DFT results

## low-density amorphous InGaZnO4 (5.24 g/cm³), In atom (bonded to 6 O; 3.98 Å from the defect) at an O vacancy (charge +2; the missing O was bonded to 1 Ga and 2 Zn; nearest metals Zn at 1.9 Å, Zn at 2.0 Å, Ga at 2.2 Å, Zn at 3.3 Å and Ga at 3.5 Å)
HSE06 on r2SCAN geometries results
remark: such values missed their lab check, which had only other elements; a learned potential made the glass
¹¹⁵In nuclear quadrupole coupling constant (C_Q): 200 MHz